Computed values

DFT-r2SCAN predicts that an extra Co atom in amorphous GeS2 (mean over cells' lowest sites) (remark: not checked against measurements; a learned potential made the glass; the guest binds to a flaw of the glass in some cells; charge or spin leaves the guest in some cells) has a donor level (+/0) above E<sub>v</sub> of 0.08 eV.
rev-vdW-DF2 predicts that a free-standing 1T-SnS<sub>2</sub> monolayer with one Sn atom replaced by vanadium (remark: such values missed their lab check) has an acceptor level (0/−) above E<sub>v</sub> of 1.13 eV, an acceptor level (0/−) below E<sub>c</sub> of 0.35 eV, a charge-state transition energy E(0/-1) on the absolute vacuum scale of -5.81 eV, a double acceptor level (−/2−) above E<sub>v</sub> of 2.25 eV, a double acceptor level (−/2−) below E<sub>c</sub> of -0.77 eV and a charge-state transition energy E(-1/-2) on the absolute vacuum scale of -4.69 eV.
DFT-r2SCAN predicts that a C interstitial paired with a B substitutional on Si in 4H-carborundum (space group P6<sub>3</sub>mc) (lowest-energy configuration for each charge state) (remark: its two charges lie on unlike sites or axes; not checked against measurements) has a donor level (+/0) above E<sub>v</sub> of 1.32 eV, a dε(+1/0)/dP, referenced to the VBM of 4 meV/GPa and a d(E<sub>C</sub> − E<sub>T</sub>)/dp, +1/0 level of -2 meV/GPa.
G0W0@r2SCAN + r2SCAN relaxation energies predicts that La on C's site in Si2CN4 (space group Aea2) (remark: less sure for a partly filled d or f shell; an unsure finite-size correction; a charge may not be stable; the host's gap may be too narrow; not converged with the cell's size; not checked against measurements) has a double donor level (2+/+) above E<sub>v</sub> of 2.37 eV.
rev-vdW-DF2 predicts that Cl_Se point defect in suspended monolayer InSe (remark: such values missed their lab check) has a transition level (+/−) above E<sub>v</sub> of 1.42 eV, a transition level (+/−) below E<sub>c</sub> of 0.04 eV and a charge-state transition energy E(+1/-1) on the absolute vacuum scale of -4.74 eV.
DFT-r2SCAN gives Be on C's site next to O on C's site in C (space group Fd-3m) (in its lowest form at each charge) an acceptor level (0/−) above E<sub>v</sub> of 1.71 eV, a dε(0/-1)/dP, referenced to the VBM of 9 meV/GPa and a d(E<sub>C</sub> − E<sub>T</sub>)/dp, 0/-1 level of -3 meV/GPa.
r2SCAN+rVV10 on r2SCAN geometries gives Mo_i in amorphous GeSe (ground-state site in each structural model, averaged over models) (remark: not checked against measurements; a learned potential made the glass; inside a band) a triple donor level (3+/2+) above E<sub>v</sub> of -0.02 eV.
HISS gives a missing N atom paired with a B substitutional on Al in w-aluminium nitride (spin magnetic moments of 0 and 1 μB in charge states +3 and +2, respectively) (remark: this method missed its lab check) a triple donor level (3+/2+) above E<sub>v</sub> of 1.85 eV and a triple donor level (3+/2+) below E<sub>c</sub> of 4.76 eV.
DFT-HSE06 predicts that a Cl interstitial paired with C on a lattice site in elemental silicon-I (spin-polarized, total moment 1 μB at charge state 0 and 0 μB at charge state -1, not the lowest-energy structure but a metastable one at charge state -1) (remark: one charge would lose its carrier to a band) has an acceptor level (0/−) above E<sub>v</sub> of 1.21 eV and an acceptor level (0/−) below E<sub>c</sub> of -0.07 eV.
r2SCAN+rVV10 with spin–orbit coupling gives vanadium on Zr's site in free-standing monolayer ZrNCl (β) (remark: such values missed their lab check) a donor level (+/0) above E<sub>v</sub> of 1.35 eV, a donor level (+/0) below E<sub>c</sub> of 0.84 eV, a charge-state transition energy E(+1/0) on the absolute vacuum scale of -5.60 eV, an acceptor level (0/−) above E<sub>v</sub> of 1.90 eV, an acceptor level (0/−) below E<sub>c</sub> of 0.29 eV and a charge-state transition energy E(0/-1) on the absolute vacuum scale of -5.05 eV.
G0W0@r2SCAN + r2SCAN+rVV10 relaxation energies gives a N interstitial in CdI2-type hafnium disulphide (remark: a lower state may be missing; a charge may not be stable; not converged with the cell's size; not checked against measurements) a donor level (+/0) above E<sub>v</sub> of 0.39 eV and an acceptor level (0/−) above E<sub>v</sub> of 0.28 eV.
r2SCAN with HSE06 band edges predicts that a Pt interstitial in rhombohedral barium titanium oxide (remark: not converged with the cell's size; a lower state may be missing; spin-orbit coupling matters here, and is left out; less sure for a partly filled d or f shell; an unsure finite-size correction; the carriers may be the host's own; a charge may not be stable; the host's gap is unsure) has a transition level (5+/4+) above E<sub>v</sub> of 0.33 eV and a transition level (5+/4+) below E<sub>c</sub> of 3.63 eV.
DFT-HSE06 gives a Si interstitial in luzonite-type Ga<sub>0.75</sub>Al<sub>0.25</sub>As (alloy with ordered site occupancies) (remark: a charge may not be stable; a lower state may be missing; the guest may have taken a host atom's site; this method missed its lab check) a transition level (4+/2+) above E<sub>v</sub> of 0.12 eV and a transition level (4+/2+) below E<sub>c</sub> of 1.56 eV.
DFT-HSE06 gives Sb on a lattice site paired with P on a lattice site in germanium-I (lowest-energy configuration for each charge state) (remark: the pair may not be bound) a transition level (2+/0) above E<sub>v</sub> of 0.39 eV, a dε(+2/0)/dP, referenced to the VBM of -7 meV/GPa and a d(E<sub>C</sub> − E<sub>T</sub>)/dp, +2/0 level of 58 meV/GPa.
DFT-HSE06 predicts that a missing O atom paired with a Ga substitutional on Hf in ordered Hf<sub>0.5</sub>Zr<sub>0.5</sub>O<sub>2</sub> (space group Pc) (O site, CN = 2 Hf + 1 Zr, ⟨d⟩ = 2.11 Å, M = 1 μB (q = +2) and 0 μB (q = +1)) (remark: the host itself traps this carrier about as well) has a double donor level (2+/+) above E<sub>v</sub> of 0.52 eV and a double donor level (2+/+) below E<sub>c</sub> of 5.10 eV.
DD-RSH-CAM predicts that a Mn interstitial in α-aluminum trifluoride (space group R-3c) (remark: a lower state may be missing; less sure for a partly filled d or f shell; a charge may not be stable; the carriers may be the host's own; the host's gap may be too wide; the guest may have taken a host atom's site; this method missed its lab check) has a transition level (4+/3+) above E<sub>v</sub> of 1.51 eV and a transition level (4+/3+) below E<sub>c</sub> of 14.02 eV.